First-principles data

Formula; Space group; Theory; Result
B2 Cr2 Fe1; Immm; r²SCAN; largest spin moment within a sphere 1.31 μB
Co1 La4 Mg1; F4̄3m; r²SCAN; "electrons per atom (filled shells, La 5d) 2.4; band centre from the Fermi level (filled shells, La 5d) -1.25 eV; electrons per atom (filled shells, La 4f) 0.1; band centre from the Fermi level (filled shells, La 4f) -0.98 eV; electrons per atom (filled shells, Co 3d) 7.9; band centre from the Fermi level (filled shells, Co 3d) -1.44 eV"
Fe1 Ga3 Sc4; P4/mmm; r²SCAN; net moment 0.12 μB/atom
La1 O6 Rh2; P3̄1m; HSE; calculated least direct gap 0.60 eV
KLiYF5; P21/c; r²SCAN; "elastic constant (C44) 27.4 GPa; elastic constant (C55) 37.8 GPa; elastic constant (C66) 24.5 GPa; elastic constant (C15) 7.8 GPa; elastic constant (C25) 3.2 GPa; elastic constant (C35) 14.9 GPa"
B2 Os1 Pu1; Pnma; r²SCAN; "sizes of spin moments (with spin-orbit coupling, Pu) 3.87 μB; sizes of spin moments (with spin-orbit coupling, Os) 0.18 μB; net spin moment (with spin-orbit coupling) 4.01 μB per formula unit"
I6 Na2 Np1 Rb1; R3; HSE; calculated band gap 3.62 eV
Hf1 Mn1 Se3; Ama2; r²SCAN+rVV10; net moment 0.00 μB/atom